Simulation summary

| compound | case | functional | remark | NQCC C_Q for ¹⁷O [MHz] | electric field gradient asymmetry parameter |
|---|---|---|---|---|---|
| InGaZnO4 (amorphous, low density, 4.75 g/cm³) | O atom (bonded to 2 Ga and 1 Zn; 3.01 Å from the defect) at interstitial H (charge -1; as H on metal; nearest metals Ga at 1.6 Å, Zn at 2.1 Å, Ga at 3.2 Å, Zn at 3.4 Å and In at 3.7 Å) | r2SCAN meta-GGA | such values missed their lab check; a learned potential made the glass; usually not the lowest form at this charge; the sign means little, as η is near 1 | 3.69 | 0.91 |